Calculated properties

We ran PBEsol on a substitutional gadolinium impurity at the titanium site (Gd$_{\mathrm{Ti}}$) in cubic strontium titanium trioxide (dopant: Gd, 25%) and found that its total magnetization of the cell is 6.052 Bohr magnetons and its largest on-site spin moment is 6.540 Bohr magnetons. When FFeNaO$_4$S (P-1) is calculated with GW (G₀W₀@r2SCAN) (remark: doubtful), the theoretical maximum gap around the Fermi energy is 4.991 eV.